Within LAK on r2SCAN geometries, a Ga atom (bonded to 4 O; 2.65 Å from the defect) at an O vacancy (charge 0; the missing O was bonded to 1 In and 3 Ga; nearest metals In at 1.5 Å, Ga at 1.6 Å, Ga at 2.7 Å, Ga at 2.7 Å and Ga at 3.1 Å) in amorphous In-Ga oxide (In:Ga = 1:1) (remark: such values missed their lab check; a learned potential made the glass; includes a lasting rearrangement of the glass) is found to have a ⁷¹Ga quadrupole coupling constant (C_Q) of -22.3 MHz.
gaseous ZnEt(SH) (name: ethyl(sulfanyl)zinc) was studied in ωB97M-V//ωB97X-D3(BJ) (remark: not checked against measurements), where its vertical IP equals 9.40 eV, its adiabatic ionization potential equals 9.04 eV, its adiabatic electron affinity equals 0.06 eV and its VDE of the anion equals 0.95 eV.